DFT results

## Ca4MgTe3S2 (Imm2)
DFT-r2SCAN results
remark: doubtful: the cell and its end members may not have kept one structure
alloy formation enthalpy from the Immm parent compounds Ca4MgS5 and Ca4MgTe5: 60.83 meV/atom

## Fr2NaFeCl6(110) surface (Fm-3m), 11.0 Å film
DFT-r2SCAN results
largest atomic spin magnetic moment: 4.068 μB